First-principles data

Within DFT (r2SCAN), BaMnO2 (110) [I-42d, No. 122] is found to have a surface energy of 0.6 J/m².
Sr3MgAs6O18I2 (0001) [P3, No. 143] was studied in r2SCAN+rVV10, where its surface energy equals 0.1 J/m².
The (100) surface of κ-Fe3AlC [Pm-3m] was studied in DFT-PBEsol, where its surface energy equals 2.4 J/m².
Within DFT (r2SCAN), the (210) surface of WNiB [Pnma] (no spin) is found to have a surface energy of 3.0 J/m².
HgGeSe (100) [P2_1/m, No. 11] was studied in r2SCAN+rVV10, where its surface energy equals 0.4 J/m².
cubic ZrOS (210) was studied in DFT (r2SCAN), where its surface energy equals 1.1 J/m².
ordered Hg0.2Zn0.8Se (312) [I-4, No. 82] was studied in r2SCAN+rVV10, where its surface energy equals 0.5 J/m².
Within r2SCAN+rVV10, PbSe2 (110) [Pa-3, No. 205] is found to have a surface energy of 0.4 J/m².
ramsdellite MnO2 (110) [Pnma, No. 62] was studied in r2SCAN+U, where its surface energy equals 1.0 J/m².
Within DFT (r2SCAN), the (20-21) surface of Hf2ZrTaFe8 [P3m1] is found to have a surface energy of 2.6 J/m².
KBe5Al4B11O28 (011) [P2, No. 3] was studied in DFT (r2SCAN), where its surface energy equals 1.5 J/m².
Within DFT (r2SCAN), the (110) surface of AgGaS2 [Fd-3m] is found to have a surface energy of 0.3 J/m².